DFT results

Calculations on Hf2PdTe2 (space group I4/mmm, #139) with r2SCAN+rVV10 yield a volume of 23.2 A^3/atom.

Calculations on Co2Mn2S5Zn (space group P3m1, #156) with r2SCAN+rVV10 yield a volume of 19.4 A^3/atom.